Relaxed structures from a DFT study of an adlayer of acac on Al/Cu-terminated η2-CuAl(001) (axes b < c < a)

They can include metastable forms and reference structures, such as a clean host or a free molecule. Learned potentials proposed many of the starting structures, and made any amorphous part.

A slab (Al72C5Cu66H7O2), relaxed in rev-vdW-DF2 with the first 96 atoms held:
152
Lattice="12.7364 0 0 -3.9308 11.6078 0 0 0 32.5" pbc="T T F"
Al 2.988 1.012 6
Al 9.356 1.012 6
Cu 0.957 2.48 6.026
Cu 7.325 2.48 6.026
Al 1.677 4.881 6
Al 8.045 4.881 6
Cu -0.354 6.35 6.026
Cu 6.015 6.35 6.026
Al 0.367 8.75 6
Al 6.735 8.75 6
Cu -1.664 10.219 6.026
Cu 4.704 10.219 6.026
Al 0.236 0.08 6.053
Al 6.604 0.08 6.053
Al -1.074 3.949 6.053
Al 5.294 3.949 6.053
Al -2.385 7.819 6.053
Al 3.984 7.819 6.053
Cu 3.058 3.192 7.314
Cu 9.426 3.192 7.314
Cu 1.748 7.061 7.314
Cu 8.116 7.061 7.314
Cu 0.438 10.931 7.314
Cu 6.806 10.931 7.314
Cu 5.284 1.789 7.399
Cu 11.652 1.789 7.399
Cu 3.973 5.659 7.399
Cu 10.341 5.659 7.399
Cu 2.663 9.528 7.399
Cu 9.031 9.528 7.399
Al 0.909 2.464 8.638
Al 7.277 2.464 8.638
Al -0.401 6.334 8.638
Al 5.967 6.334 8.638
Al -1.711 10.203 8.638
Al 4.657 10.203 8.638
Al 3.487 1.181 8.86
Al 9.855 1.181 8.86
Al 2.177 5.05 8.86
Al 8.545 5.05 8.86
Al 0.866 8.919 8.86
Al 7.235 8.919 8.86
Al 4.754 3.767 9.083
Al 11.123 3.767 9.083
Al 3.444 7.636 9.083
Al 9.812 7.636 9.083
Al 2.134 11.505 9.083
Al 8.502 11.505 9.083
Cu 1.69 0.572 10.321
Cu 8.059 0.572 10.321
Cu 0.38 4.442 10.321
Cu 6.748 4.442 10.321
Cu -0.93 8.311 10.321
Cu 5.438 8.311 10.321
Cu 2.605 3.039 10.406
Cu 8.974 3.039 10.406
Cu 1.295 6.908 10.406
Cu 7.663 6.908 10.406
Cu -0.015 10.777 10.406
Cu 6.353 10.777 10.406
Al 3.986 1.35 11.72
Al 10.354 1.35 11.72
Al 0.37 2.282 11.668
Al 6.738 2.282 11.668
Cu 4.707 3.75 11.694
Cu 11.075 3.75 11.694
Al 2.676 5.219 11.72
Al 9.044 5.219 11.72
Al -0.941 6.151 11.668
Al 5.427 6.151 11.668
Cu 3.397 7.62 11.694
Cu 9.765 7.62 11.694
Al 1.366 9.088 11.72
Al 7.734 9.088 11.72
Al -2.251 10.02 11.668
Al 4.117 10.02 11.668
Cu 2.086 11.489 11.694
Cu 8.455 11.489 11.694
Cu 1.75 0.593 12.982
Cu 8.119 0.593 12.982
Cu 0.44 4.462 12.982
Cu 6.808 4.462 12.982
Cu -0.87 8.331 12.982
Cu 5.498 8.331 12.982
Cu 2.666 3.059 13.067
Cu 9.034 3.059 13.067
Cu 1.355 6.928 13.067
Cu 7.723 6.928 13.067
Cu 0.045 10.798 13.067
Cu 6.413 10.798 13.067
Al 4.659 3.734 14.305
Al 11.028 3.734 14.305
Al 3.349 7.604 14.305
Al 9.717 7.604 14.305
Al 2.039 11.473 14.305
Al 8.407 11.473 14.305
Al 0.845 2.441 14.549
Al 7.215 2.445 14.546
Al 5.909 6.309 14.547
Al 4.603 10.182 14.541
Al -0.423 6.317 14.599
Al -1.74 10.202 14.597
Al 0.849 8.913 14.692
Al 3.417 1.179 14.773
Al 9.792 1.161 14.774
Al 2.12 5.008 14.774
Al 8.486 5.033 14.759
Al 7.179 8.896 14.758
Cu 5.429 1.836 16.078
Cu 11.806 1.842 16.062
Cu 4.118 5.709 16.079
Cu 10.472 5.746 16.069
Cu -1.383 8.157 16.105
Cu 9.189 9.538 16.069
Cu 2.836 9.584 16.06
Cu 1.223 0.359 16.223
Cu 7.582 0.416 16.17
Cu -0.121 4.326 16.223
Cu 6.269 4.282 16.169
Cu 4.967 8.14 16.163
Al 3.96 3.498 17.138
Al 10.338 3.509 17.1
Al 2.641 7.366 17.146
Cu 0.726 8.868 17.142
Al 1.333 11.226 17.146
Al 7.721 11.23 17.096
Cu 3.308 1.096 17.285
Cu 9.689 1.125 17.289
Al 1.308 2.599 17.314
Al 7.691 2.612 17.322
Cu 1.983 5.008 17.286
Cu 8.383 5.008 17.266
Al 6.432 6.489 17.296
Cu 7.08 8.854 17.265
Al 5.075 10.334 17.315
Al 9.132 7.405 17.414
Al -0.077 6.523 17.555
Al -1.336 10.249 17.552
O -0.809 6.691 19.222
O -1.805 9.668 19.221
C -2.018 6.572 19.671
C 9.738 7.614 19.68
C -2.844 9.037 19.668
H 10.817 4.43 19.766
H 8.684 10.808 19.754
H 8.802 7.301 20.149
C 10.391 5.271 20.338
C 8.845 9.88 20.328
H 9.313 5.116 20.477
H 7.89 9.357 20.463
H 10.884 5.258 21.328
H 9.227 10.188 21.319

A slab (Al72C5Cu66H7O2), relaxed in rev-vdW-DF2 with the first 96 atoms held:
152
Lattice="12.7364 0 0 -3.9308 11.6078 0 0 0 32.5" pbc="T T F"
Al 2.988 1.012 6
Al 9.356 1.012 6
Cu 0.957 2.48 6.026
Cu 7.325 2.48 6.026
Al 1.677 4.881 6
Al 8.045 4.881 6
Cu -0.354 6.35 6.026
Cu 6.015 6.35 6.026
Al 0.367 8.75 6
Al 6.735 8.75 6
Cu -1.664 10.219 6.026
Cu 4.704 10.219 6.026
Al 0.236 0.08 6.053
Al 6.604 0.08 6.053
Al -1.074 3.949 6.053
Al 5.294 3.949 6.053
Al -2.385 7.819 6.053
Al 3.984 7.819 6.053
Cu 3.058 3.192 7.314
Cu 9.426 3.192 7.314
Cu 1.748 7.061 7.314
Cu 8.116 7.061 7.314
Cu 0.438 10.931 7.314
Cu 6.806 10.931 7.314
Cu 5.284 1.789 7.399
Cu 11.652 1.789 7.399
Cu 3.973 5.659 7.399
Cu 10.341 5.659 7.399
Cu 2.663 9.528 7.399
Cu 9.031 9.528 7.399
Al 0.909 2.464 8.638
Al 7.277 2.464 8.638
Al -0.401 6.334 8.638
Al 5.967 6.334 8.638
Al -1.711 10.203 8.638
Al 4.657 10.203 8.638
Al 3.487 1.181 8.86
Al 9.855 1.181 8.86
Al 2.177 5.05 8.86
Al 8.545 5.05 8.86
Al 0.866 8.919 8.86
Al 7.235 8.919 8.86
Al 4.754 3.767 9.083
Al 11.123 3.767 9.083
Al 3.444 7.636 9.083
Al 9.812 7.636 9.083
Al 2.134 11.505 9.083
Al 8.502 11.505 9.083
Cu 1.69 0.572 10.321
Cu 8.059 0.572 10.321
Cu 0.38 4.442 10.321
Cu 6.748 4.442 10.321
Cu -0.93 8.311 10.321
Cu 5.438 8.311 10.321
Cu 2.605 3.039 10.406
Cu 8.974 3.039 10.406
Cu 1.295 6.908 10.406
Cu 7.663 6.908 10.406
Cu -0.015 10.777 10.406
Cu 6.353 10.777 10.406
Al 3.986 1.35 11.72
Al 10.354 1.35 11.72
Al 0.37 2.282 11.668
Al 6.738 2.282 11.668
Cu 4.707 3.75 11.694
Cu 11.075 3.75 11.694
Al 2.676 5.219 11.72
Al 9.044 5.219 11.72
Al -0.941 6.151 11.668
Al 5.427 6.151 11.668
Cu 3.397 7.62 11.694
Cu 9.765 7.62 11.694
Al 1.366 9.088 11.72
Al 7.734 9.088 11.72
Al -2.251 10.02 11.668
Al 4.117 10.02 11.668
Cu 2.086 11.489 11.694
Cu 8.455 11.489 11.694
Cu 1.75 0.593 12.982
Cu 8.119 0.593 12.982
Cu 0.44 4.462 12.982
Cu 6.808 4.462 12.982
Cu -0.87 8.331 12.982
Cu 5.498 8.331 12.982
Cu 2.666 3.059 13.067
Cu 9.034 3.059 13.067
Cu 1.355 6.928 13.067
Cu 7.723 6.928 13.067
Cu 0.045 10.798 13.067
Cu 6.413 10.798 13.067
Al 4.659 3.734 14.305
Al 11.028 3.734 14.305
Al 3.349 7.604 14.305
Al 9.717 7.604 14.305
Al 2.039 11.473 14.305
Al 8.407 11.473 14.305
Al 0.853 2.442 14.543
Al -0.455 6.317 14.546
Al 5.914 6.307 14.55
Al -1.768 10.182 14.541
Al 4.588 10.18 14.544
Al 7.244 2.459 14.586
Al 9.818 1.139 14.75
Al 8.492 5.055 14.749
Al 3.436 1.165 14.753
Al 2.116 5.026 14.775
Al 0.818 8.905 14.758
Al 7.171 8.902 14.777
Cu 7.597 0.445 16.133
Cu 5.445 1.804 16.072
Cu 11.806 1.847 16.071
Cu 4.128 5.705 16.072
Cu 10.501 5.708 16.072
Cu 2.802 9.622 16.1
Cu 9.186 9.58 16.075
Cu 1.222 0.408 16.16
Cu -0.092 4.28 16.173
Cu 6.29 4.254 16.179
Cu -1.398 8.157 16.16
Cu 4.968 8.154 16.166
Al 10.306 3.491 17.137
Al 2.682 7.386 17.133
Al 9.047 7.374 17.143
Al 7.735 11.25 17.145
Cu 3.336 1.128 17.248
Al 4.018 3.495 17.154
Cu 8.379 4.995 17.245
Cu 9.686 1.133 17.25
Al 1.342 2.603 17.304
Cu 2.025 4.992 17.292
Al 0.023 6.479 17.312
Al 6.384 6.461 17.316
Cu 0.716 8.867 17.257
Cu 7.071 8.864 17.294
Al -1.218 10.37 17.275
Al 5.075 10.366 17.298
Al 1.485 11.294 17.475
Al 7.589 2.574 17.553
O 2.013 11.598 19.17
O 7.163 2.449 19.305
H 2.932 9.223 19.973
C 2.695 11.323 20.221
C 7.623 1.992 20.423
H 9.344 3.217 20.644
C 2.594 9.926 20.755
C 7.412 0.683 20.87
H 1.539 9.682 20.952
C 8.444 2.953 21.229
H 7.881 3.887 21.372
H 3.188 9.776 21.664
H 7.886 0.394 21.806
H 8.747 2.545 22.2

A slab (Al72C5Cu66H7O2), relaxed in rev-vdW-DF2 with the first 96 atoms held:
152
Lattice="12.7364 0 0 -3.9308 11.6078 0 0 0 32.5" pbc="T T F"
Al 2.988 1.012 6
Al 9.356 1.012 6
Cu 0.957 2.48 6.026
Cu 7.325 2.48 6.026
Al 1.677 4.881 6
Al 8.045 4.881 6
Cu -0.354 6.35 6.026
Cu 6.015 6.35 6.026
Al 0.367 8.75 6
Al 6.735 8.75 6
Cu -1.664 10.219 6.026
Cu 4.704 10.219 6.026
Al 0.236 0.08 6.053
Al 6.604 0.08 6.053
Al -1.074 3.949 6.053
Al 5.294 3.949 6.053
Al -2.385 7.819 6.053
Al 3.984 7.819 6.053
Cu 3.058 3.192 7.314
Cu 9.426 3.192 7.314
Cu 1.748 7.061 7.314
Cu 8.116 7.061 7.314
Cu 0.438 10.931 7.314
Cu 6.806 10.931 7.314
Cu 5.284 1.789 7.399
Cu 11.652 1.789 7.399
Cu 3.973 5.659 7.399
Cu 10.341 5.659 7.399
Cu 2.663 9.528 7.399
Cu 9.031 9.528 7.399
Al 0.909 2.464 8.638
Al 7.277 2.464 8.638
Al -0.401 6.334 8.638
Al 5.967 6.334 8.638
Al -1.711 10.203 8.638
Al 4.657 10.203 8.638
Al 3.487 1.181 8.86
Al 9.855 1.181 8.86
Al 2.177 5.05 8.86
Al 8.545 5.05 8.86
Al 0.866 8.919 8.86
Al 7.235 8.919 8.86
Al 4.754 3.767 9.083
Al 11.123 3.767 9.083
Al 3.444 7.636 9.083
Al 9.812 7.636 9.083
Al 2.134 11.505 9.083
Al 8.502 11.505 9.083
Cu 1.69 0.572 10.321
Cu 8.059 0.572 10.321
Cu 0.38 4.442 10.321
Cu 6.748 4.442 10.321
Cu -0.93 8.311 10.321
Cu 5.438 8.311 10.321
Cu 2.605 3.039 10.406
Cu 8.974 3.039 10.406
Cu 1.295 6.908 10.406
Cu 7.663 6.908 10.406
Cu -0.015 10.777 10.406
Cu 6.353 10.777 10.406
Al 3.986 1.35 11.72
Al 10.354 1.35 11.72
Al 0.37 2.282 11.668
Al 6.738 2.282 11.668
Cu 4.707 3.75 11.694
Cu 11.075 3.75 11.694
Al 2.676 5.219 11.72
Al 9.044 5.219 11.72
Al -0.941 6.151 11.668
Al 5.427 6.151 11.668
Cu 3.397 7.62 11.694
Cu 9.765 7.62 11.694
Al 1.366 9.088 11.72
Al 7.734 9.088 11.72
Al -2.251 10.02 11.668
Al 4.117 10.02 11.668
Cu 2.086 11.489 11.694
Cu 8.455 11.489 11.694
Cu 1.75 0.593 12.982
Cu 8.119 0.593 12.982
Cu 0.44 4.462 12.982
Cu 6.808 4.462 12.982
Cu -0.87 8.331 12.982
Cu 5.498 8.331 12.982
Cu 2.666 3.059 13.067
Cu 9.034 3.059 13.067
Cu 1.355 6.928 13.067
Cu 7.723 6.928 13.067
Cu 0.045 10.798 13.067
Cu 6.413 10.798 13.067
Al 4.659 3.734 14.305
Al 11.028 3.734 14.305
Al 3.349 7.604 14.305
Al 9.717 7.604 14.305
Al 2.039 11.473 14.305
Al 8.407 11.473 14.305
Al 0.853 2.436 14.545
Al 7.223 2.448 14.547
Al -0.468 6.311 14.545
Al 5.906 6.31 14.536
Al 4.6 10.181 14.543
Al -1.746 10.197 14.586
Al 0.834 8.88 14.746
Al 3.432 1.187 14.753
Al 9.795 1.157 14.776
Al 2.115 5.031 14.776
Al 8.496 5.039 14.756
Al 7.183 8.902 14.758
Cu 5.442 1.835 16.072
Cu 11.808 1.839 16.075
Cu 4.128 5.711 16.072
Cu 10.481 5.75 16.095
Cu -1.387 8.179 16.134
Cu 9.195 9.535 16.071
Cu 2.823 9.585 16.072
Cu 1.233 0.383 16.179
Cu 7.588 0.411 16.176
Cu -0.088 4.288 16.162
Cu 6.281 4.285 16.162
Cu 4.979 8.148 16.158
Al 3.992 3.506 17.144
Al 10.37 3.522 17.149
Al 2.683 7.38 17.147
Al 7.75 11.227 17.131
Cu 0.71 8.865 17.244
Al 1.33 11.23 17.154
Cu 3.325 1.123 17.253
Cu 9.704 1.126 17.293
Al 1.335 2.598 17.3
Al 7.705 2.611 17.312
Cu 2.013 4.999 17.293
Cu 8.399 4.996 17.25
Al 0.002 6.492 17.311
Al 6.472 6.501 17.26
Cu 7.1 8.86 17.263
Al 5.093 10.339 17.307
Al 9.215 7.422 17.505
Al -1.354 10.311 17.53
O -1.955 9.967 19.187
O 9.608 7.469 19.279
H 0.949 0.707 19.969
C -2.681 10.224 20.216
C 9.122 7.916 20.389
H 7.476 6.591 20.604
C 1.295 0.013 20.755
C 9.272 9.236 20.833
H 2.337 0.294 20.973
C 8.346 6.923 21.199
H 8.964 6.029 21.369
H 0.678 0.14 21.652
H 8.764 9.51 21.757
H 8.003 7.328 22.158

A slab (Al72C5Cu66H7O2), relaxed in rev-vdW-DF2 with the first 96 atoms held:
152
Lattice="12.7364 0 0 -3.9308 11.6078 0 0 0 32.5" pbc="T T F"
Al 2.988 1.012 6
Al 9.356 1.012 6
Cu 0.957 2.48 6.026
Cu 7.325 2.48 6.026
Al 1.677 4.881 6
Al 8.045 4.881 6
Cu -0.354 6.35 6.026
Cu 6.015 6.35 6.026
Al 0.367 8.75 6
Al 6.735 8.75 6
Cu -1.664 10.219 6.026
Cu 4.704 10.219 6.026
Al 0.236 0.08 6.053
Al 6.604 0.08 6.053
Al -1.074 3.949 6.053
Al 5.294 3.949 6.053
Al -2.385 7.819 6.053
Al 3.984 7.819 6.053
Cu 3.058 3.192 7.314
Cu 9.426 3.192 7.314
Cu 1.748 7.061 7.314
Cu 8.116 7.061 7.314
Cu 0.438 10.931 7.314
Cu 6.806 10.931 7.314
Cu 5.284 1.789 7.399
Cu 11.652 1.789 7.399
Cu 3.973 5.659 7.399
Cu 10.341 5.659 7.399
Cu 2.663 9.528 7.399
Cu 9.031 9.528 7.399
Al 0.909 2.464 8.638
Al 7.277 2.464 8.638
Al -0.401 6.334 8.638
Al 5.967 6.334 8.638
Al -1.711 10.203 8.638
Al 4.657 10.203 8.638
Al 3.487 1.181 8.86
Al 9.855 1.181 8.86
Al 2.177 5.05 8.86
Al 8.545 5.05 8.86
Al 0.866 8.919 8.86
Al 7.235 8.919 8.86
Al 4.754 3.767 9.083
Al 11.123 3.767 9.083
Al 3.444 7.636 9.083
Al 9.812 7.636 9.083
Al 2.134 11.505 9.083
Al 8.502 11.505 9.083
Cu 1.69 0.572 10.321
Cu 8.059 0.572 10.321
Cu 0.38 4.442 10.321
Cu 6.748 4.442 10.321
Cu -0.93 8.311 10.321
Cu 5.438 8.311 10.321
Cu 2.605 3.039 10.406
Cu 8.974 3.039 10.406
Cu 1.295 6.908 10.406
Cu 7.663 6.908 10.406
Cu -0.015 10.777 10.406
Cu 6.353 10.777 10.406
Al 3.986 1.35 11.72
Al 10.354 1.35 11.72
Al 0.37 2.282 11.668
Al 6.738 2.282 11.668
Cu 4.707 3.75 11.694
Cu 11.075 3.75 11.694
Al 2.676 5.219 11.72
Al 9.044 5.219 11.72
Al -0.941 6.151 11.668
Al 5.427 6.151 11.668
Cu 3.397 7.62 11.694
Cu 9.765 7.62 11.694
Al 1.366 9.088 11.72
Al 7.734 9.088 11.72
Al -2.251 10.02 11.668
Al 4.117 10.02 11.668
Cu 2.086 11.489 11.694
Cu 8.455 11.489 11.694
Cu 1.75 0.593 12.982
Cu 8.119 0.593 12.982
Cu 0.44 4.462 12.982
Cu 6.808 4.462 12.982
Cu -0.87 8.331 12.982
Cu 5.498 8.331 12.982
Cu 2.666 3.059 13.067
Cu 9.034 3.059 13.067
Cu 1.355 6.928 13.067
Cu 7.723 6.928 13.067
Cu 0.045 10.798 13.067
Cu 6.413 10.798 13.067
Al 4.659 3.734 14.305
Al 11.028 3.734 14.305
Al 3.349 7.604 14.305
Al 9.717 7.604 14.305
Al 2.039 11.473 14.305
Al 8.407 11.473 14.305
Al 0.852 2.436 14.545
Al 7.223 2.448 14.547
Al -0.468 6.312 14.546
Al 5.906 6.31 14.535
Al 4.6 10.181 14.543
Al -1.746 10.197 14.587
Al 0.833 8.879 14.747
Al 3.432 1.187 14.753
Al 9.795 1.157 14.776
Al 2.114 5.031 14.776
Al 8.496 5.039 14.756
Al 7.183 8.901 14.757
Cu 5.442 1.836 16.072
Cu 11.808 1.84 16.075
Cu 4.128 5.712 16.072
Cu 10.481 5.751 16.097
Cu -1.388 8.179 16.136
Cu 9.194 9.536 16.07
Cu 2.822 9.586 16.072
Cu 1.233 0.383 16.179
Cu 7.587 0.411 16.176
Cu -0.089 4.288 16.162
Cu 6.28 4.285 16.161
Cu 4.978 8.148 16.158
Al 3.992 3.506 17.144
Al 10.37 3.522 17.149
Al 2.682 7.38 17.146
Al 7.749 11.227 17.131
Cu 0.709 8.866 17.245
Al 1.329 11.23 17.154
Cu 3.325 1.123 17.253
Cu 9.703 1.126 17.293
Al 1.335 2.598 17.299
Al 7.705 2.611 17.312
Cu 2.013 5 17.293
Cu 8.399 4.996 17.25
Al 0.002 6.492 17.312
Al 6.471 6.502 17.259
Cu 7.098 8.86 17.26
Al 5.092 10.339 17.308
Al 9.213 7.423 17.505
Al -1.356 10.311 17.532
O -1.962 9.975 19.189
O 9.594 7.479 19.281
H 0.943 0.722 19.94
C -2.703 10.239 20.205
C 9.09 7.934 20.38
H 7.432 6.623 20.576
C 1.27 0.03 20.738
C 9.238 9.258 20.817
H 2.309 0.307 20.974
C 8.295 6.951 21.183
H 8.903 6.053 21.368
H 0.636 0.166 21.622
H 8.717 9.54 21.73
H 7.939 7.364 22.134

A slab (Al72C5Cu66H7O2), relaxed in rev-vdW-DF2 with the first 96 atoms held:
152
Lattice="12.7364 0 0 -3.9308 11.6078 0 0 0 32.5" pbc="T T F"
Al 2.988 1.012 6
Al 9.356 1.012 6
Cu 0.957 2.48 6.026
Cu 7.325 2.48 6.026
Al 1.677 4.881 6
Al 8.045 4.881 6
Cu -0.354 6.35 6.026
Cu 6.015 6.35 6.026
Al 0.367 8.75 6
Al 6.735 8.75 6
Cu -1.664 10.219 6.026
Cu 4.704 10.219 6.026
Al 0.236 0.08 6.053
Al 6.604 0.08 6.053
Al -1.074 3.949 6.053
Al 5.294 3.949 6.053
Al -2.385 7.819 6.053
Al 3.984 7.819 6.053
Cu 3.058 3.192 7.314
Cu 9.426 3.192 7.314
Cu 1.748 7.061 7.314
Cu 8.116 7.061 7.314
Cu 0.438 10.931 7.314
Cu 6.806 10.931 7.314
Cu 5.284 1.789 7.399
Cu 11.652 1.789 7.399
Cu 3.973 5.659 7.399
Cu 10.341 5.659 7.399
Cu 2.663 9.528 7.399
Cu 9.031 9.528 7.399
Al 0.909 2.464 8.638
Al 7.277 2.464 8.638
Al -0.401 6.334 8.638
Al 5.967 6.334 8.638
Al -1.711 10.203 8.638
Al 4.657 10.203 8.638
Al 3.487 1.181 8.86
Al 9.855 1.181 8.86
Al 2.177 5.05 8.86
Al 8.545 5.05 8.86
Al 0.866 8.919 8.86
Al 7.235 8.919 8.86
Al 4.754 3.767 9.083
Al 11.123 3.767 9.083
Al 3.444 7.636 9.083
Al 9.812 7.636 9.083
Al 2.134 11.505 9.083
Al 8.502 11.505 9.083
Cu 1.69 0.572 10.321
Cu 8.059 0.572 10.321
Cu 0.38 4.442 10.321
Cu 6.748 4.442 10.321
Cu -0.93 8.311 10.321
Cu 5.438 8.311 10.321
Cu 2.605 3.039 10.406
Cu 8.974 3.039 10.406
Cu 1.295 6.908 10.406
Cu 7.663 6.908 10.406
Cu -0.015 10.777 10.406
Cu 6.353 10.777 10.406
Al 3.986 1.35 11.72
Al 10.354 1.35 11.72
Al 0.37 2.282 11.668
Al 6.738 2.282 11.668
Cu 4.707 3.75 11.694
Cu 11.075 3.75 11.694
Al 2.676 5.219 11.72
Al 9.044 5.219 11.72
Al -0.941 6.151 11.668
Al 5.427 6.151 11.668
Cu 3.397 7.62 11.694
Cu 9.765 7.62 11.694
Al 1.366 9.088 11.72
Al 7.734 9.088 11.72
Al -2.251 10.02 11.668
Al 4.117 10.02 11.668
Cu 2.086 11.489 11.694
Cu 8.455 11.489 11.694
Cu 1.75 0.593 12.982
Cu 8.119 0.593 12.982
Cu 0.44 4.462 12.982
Cu 6.808 4.462 12.982
Cu -0.87 8.331 12.982
Cu 5.498 8.331 12.982
Cu 2.666 3.059 13.067
Cu 9.034 3.059 13.067
Cu 1.355 6.928 13.067
Cu 7.723 6.928 13.067
Cu 0.045 10.798 13.067
Cu 6.413 10.798 13.067
Al 4.659 3.734 14.305
Al 11.028 3.734 14.305
Al 3.349 7.604 14.305
Al 9.717 7.604 14.305
Al 2.039 11.473 14.305
Al 8.407 11.473 14.305
Al 0.851 2.444 14.541
Al 7.218 2.451 14.55
Al -0.457 6.313 14.543
Al -1.764 10.182 14.547
Al 4.589 10.178 14.545
Al 5.938 6.317 14.588
Al 7.181 8.93 14.747
Al 3.426 1.163 14.773
Al 9.793 1.157 14.774
Al 2.127 5.031 14.752
Al 8.506 5.012 14.752
Al 0.817 8.9 14.759
Cu 5.436 1.846 16.073
Cu 11.805 1.838 16.071
Cu 4.111 5.745 16.072
Cu 10.499 5.714 16.074
Cu 4.993 8.132 16.134
Cu 2.829 9.535 16.101
Cu 9.19 9.578 16.07
Cu 1.225 0.415 16.167
Cu 7.589 0.408 16.166
Cu -0.09 4.283 16.158
Cu 6.27 4.312 16.183
Cu -1.405 8.145 16.167
Al 10.356 3.507 17.143
Al 9 7.357 17.135
Al 1.377 11.237 17.133
Al 7.736 11.239 17.145
Al 4.007 3.534 17.155
Cu 2.024 4.999 17.248
Cu 8.381 4.993 17.25
Cu 7.073 8.855 17.245
Cu 3.335 1.134 17.291
Cu 9.691 1.123 17.291
Al 1.341 2.615 17.304
Al 7.688 2.616 17.316
Al 0.088 6.497 17.274
Cu 0.71 8.868 17.255
Al -1.287 10.344 17.312
Al 5.083 10.323 17.303
Al 2.795 7.405 17.474
Al 6.288 6.439 17.552
O 3.361 7.493 19.18
O 5.844 6.339 19.301
H 2.526 9.874 20.013
C 3.721 8.127 20.235
C 5.944 7.01 20.402
H 8.047 7.241 20.546
C 2.754 9.126 20.793
C 4.954 7.883 20.864
H 1.8 8.624 21.023
C 7.224 6.834 21.161
H 7.434 5.763 21.293
H 3.133 9.63 21.689
H 5.153 8.415 21.793
H 7.216 7.34 22.133

A slab (Al72C10Cu66H14O4), relaxed in rev-vdW-DF2 with the first 96 atoms held:
166
Lattice="12.7364 0 0 -3.9308 11.6078 0 0 0 32.5" pbc="T T F"
Al 2.988 1.012 6
Al 9.356 1.012 6
Cu 0.957 2.48 6.026
Cu 7.325 2.48 6.026
Al 1.677 4.881 6
Al 8.045 4.881 6
Cu -0.354 6.35 6.026
Cu 6.015 6.35 6.026
Al 0.367 8.75 6
Al 6.735 8.75 6
Cu -1.664 10.219 6.026
Cu 4.704 10.219 6.026
Al 0.236 0.08 6.053
Al 6.604 0.08 6.053
Al -1.074 3.949 6.053
Al 5.294 3.949 6.053
Al -2.385 7.819 6.053
Al 3.984 7.819 6.053
Cu 3.058 3.192 7.314
Cu 9.426 3.192 7.314
Cu 1.748 7.061 7.314
Cu 8.116 7.061 7.314
Cu 0.438 10.931 7.314
Cu 6.806 10.931 7.314
Cu 5.284 1.789 7.399
Cu 11.652 1.789 7.399
Cu 3.973 5.659 7.399
Cu 10.341 5.659 7.399
Cu 2.663 9.528 7.399
Cu 9.031 9.528 7.399
Al 0.909 2.464 8.638
Al 7.277 2.464 8.638
Al -0.401 6.334 8.638
Al 5.967 6.334 8.638
Al -1.711 10.203 8.638
Al 4.657 10.203 8.638
Al 3.487 1.181 8.86
Al 9.855 1.181 8.86
Al 2.177 5.05 8.86
Al 8.545 5.05 8.86
Al 0.866 8.919 8.86
Al 7.235 8.919 8.86
Al 4.754 3.767 9.083
Al 11.123 3.767 9.083
Al 3.444 7.636 9.083
Al 9.812 7.636 9.083
Al 2.134 11.505 9.083
Al 8.502 11.505 9.083
Cu 1.69 0.572 10.321
Cu 8.059 0.572 10.321
Cu 0.38 4.442 10.321
Cu 6.748 4.442 10.321
Cu -0.93 8.311 10.321
Cu 5.438 8.311 10.321
Cu 2.605 3.039 10.406
Cu 8.974 3.039 10.406
Cu 1.295 6.908 10.406
Cu 7.663 6.908 10.406
Cu -0.015 10.777 10.406
Cu 6.353 10.777 10.406
Al 3.986 1.35 11.72
Al 10.354 1.35 11.72
Al 0.37 2.282 11.668
Al 6.738 2.282 11.668
Cu 4.707 3.75 11.694
Cu 11.075 3.75 11.694
Al 2.676 5.219 11.72
Al 9.044 5.219 11.72
Al -0.941 6.151 11.668
Al 5.427 6.151 11.668
Cu 3.397 7.62 11.694
Cu 9.765 7.62 11.694
Al 1.366 9.088 11.72
Al 7.734 9.088 11.72
Al -2.251 10.02 11.668
Al 4.117 10.02 11.668
Cu 2.086 11.489 11.694
Cu 8.455 11.489 11.694
Cu 1.75 0.593 12.982
Cu 8.119 0.593 12.982
Cu 0.44 4.462 12.982
Cu 6.808 4.462 12.982
Cu -0.87 8.331 12.982
Cu 5.498 8.331 12.982
Cu 2.666 3.059 13.067
Cu 9.034 3.059 13.067
Cu 1.355 6.928 13.067
Cu 7.723 6.928 13.067
Cu 0.045 10.798 13.067
Cu 6.413 10.798 13.067
Al 4.659 3.734 14.305
Al 11.028 3.734 14.305
Al 3.349 7.604 14.305
Al 9.717 7.604 14.305
Al 2.039 11.473 14.305
Al 8.407 11.473 14.305
Al 0.837 2.444 14.55
Al 7.205 2.444 14.55
Al -0.418 6.315 14.607
Al 5.95 6.315 14.607
Al -1.736 10.202 14.591
Al 4.633 10.202 14.591
Al 0.855 8.913 14.678
Al 7.223 8.913 14.678
Al 3.413 1.181 14.771
Al 9.782 1.181 14.771
Al 2.125 5.011 14.754
Al 8.493 5.011 14.754
Cu 5.428 1.837 16.065
Cu 11.796 1.837 16.065
Cu 4.094 5.746 16.071
Cu 10.462 5.746 16.071
Cu -1.378 8.148 16.1
Cu 4.99 8.149 16.1
Cu 2.845 9.545 16.052
Cu 9.213 9.545 16.052
Cu 1.21 0.363 16.224
Cu 7.578 0.363 16.224
Cu -0.14 4.324 16.229
Cu 6.228 4.324 16.229
Al 3.927 3.502 17.078
Al 10.295 3.502 17.078
Cu 0.744 8.834 17.121
Cu 7.112 8.834 17.121
Al 1.304 11.204 17.077
Al 7.672 11.204 17.077
Cu 3.3 1.095 17.28
Cu 9.668 1.095 17.28
Al 1.299 2.609 17.316
Al 7.667 2.609 17.316
Cu 1.969 5.037 17.253
Cu 8.337 5.037 17.253
Al 2.735 7.4 17.405
Al 9.104 7.4 17.405
Al -1.331 10.237 17.546
Al 5.037 10.237 17.546
Al -0.052 6.531 17.567
Al 6.316 6.531 17.567
O -0.789 6.686 19.24
O 5.579 6.686 19.24
O -1.791 9.659 19.223
O 4.578 9.659 19.223
C -2.846 9.026 19.641
C 3.523 9.026 19.641
H 4.457 4.42 19.747
H 10.825 4.42 19.746
C -2.009 6.564 19.669
C 4.359 6.564 19.669
C 3.381 7.605 19.678
C 9.749 7.605 19.678
H 2.325 10.807 19.688
H 8.693 10.806 19.688
H 2.436 7.291 20.132
H 8.805 7.291 20.132
C 4.02 5.256 20.319
C 10.389 5.256 20.319
H 1.476 9.349 20.315
H 7.844 9.348 20.315
C 2.442 9.867 20.253
C 8.81 9.867 20.253
H 2.94 5.101 20.435
H 9.309 5.101 20.435
H 4.494 5.232 21.318
H 10.863 5.232 21.317
H 2.76 10.152 21.273
H 9.129 10.152 21.273
